Computed values

Compound, Space group, Case, Method, Frequency below which phonons contribute 50% of κ_L [1/cm], Frequency below which phonons contribute 90% of κ_L [1/cm]
ZrPO4F, #15, evaluated at temperature T = 600 K, r2SCAN, 65, 321
CsP7, #57, evaluated at temperature T = 600 K, r2SCAN+rVV10, 113, 265
La4N2Te2Se, #12, evaluated at temperature T = 600 K, r2SCAN+rVV10, 51, 342
SrCa4(PO4)3F, P63, at 300 K, r2SCAN, 60, 205
ZrO2, Pnma, at 600 K, r2SCAN, 85, 274
fluorite-type SrCl2, #225, evaluated at temperature T = 300 K, r2SCAN+rVV10, 68, 156
K3P11, #60, evaluated at temperature T = 300 K, r2SCAN+rVV10, 23, 51
FeGa2Se4, P-42m, at 300 K, r2SCAN, 43, 91
AlSr3P3, #64, evaluated at temperature T = 300 K, r2SCAN+rVV10, 38, 90
ordered Mg0.875Cd0.0625Zn0.0625O, #47, evaluated at temperature T = 600 K, r2SCAN, 66, 286
CaTiB2O6, #148, evaluated at temperature T = 600 K, r2SCAN, 104, 280
Ga3Rb, #119, evaluated at temperature T = 300 K, r2SCAN, 36, 82